- Li3FeN2 (Ibam): RPBE density of states within about 0.4 eV of the Fermi level 0.378 states/eV per atom, spin polarisation near the Fermi level -35.40 %, largest spin moment on one atom 0.839 μB
- Hf8C5 (R-3m): rev-vdW-DF2 density of states within about 0.4 eV of the Fermi level 0.391 states/eV per atom
- Hf3N7Ti4 (R-3m, no. 166), (0001)-plane biaxial strain: +1.6%: GGA-PBE density of states within about 0.4 eV of the Fermi level 0.394 states/eV per atom, energy relative to the unstrained cell 7.586 meV/atom, mean in-plane stress, positive in tension 7.332 GPa
- Zr4GeAs7 (Pm), on the lattice of Zr4GeSb7: r²SCAN density of states within about 0.4 eV of the Fermi level 0.285 states/eV per atom
- Y3Pd4 (R-3), at 1 GPa: GGA-PBE density of states within about 0.4 eV of the Fermi level 0.521 states/eV per atom
- N3NbTaTi (C2/m, no. 12): GGA-PBEsol density of states within about 0.4 eV of the Fermi level 0.427 states/eV per atom, energy relative to the Imm2 order 1.288 meV/atom
- Ba3Hf2O9Ta (P4/mmm, no. 123): WC (remark: doubtful) density of states within about 0.4 eV of the Fermi level 0.148 states/eV per atom
- BaMoP2O8 (C2/m), +1% biaxial strain in the (001) plane: LDA (remark: doubtful) density of states within about 0.4 eV of the Fermi level 0.250 states/eV per atom, spin polarisation near the Fermi level 90.69 %
- B6Mo5 (Cmmm, no. 65), (001)-plane biaxial strain: -1.5%: GGA-PBEsol density of states within about 0.4 eV of the Fermi level 0.406 states/eV per atom, energy relative to the unstrained cell 8.378 meV/atom, mean in-plane stress, positive in tension -9.034 GPa
- W2C (Pbcn): PW91 density of states within about 0.4 eV of the Fermi level 0.495 states/eV per atom
- Sc3B5N8 (P3m1), on the lattice of Al3B5N8: LDA density of states within about 0.4 eV of the Fermi level 0.268 states/eV per atom
- Bi2Ge3Te6 (R3m, no. 160): MS2 density of states within about 0.4 eV of the Fermi level 0.234 states/eV per atom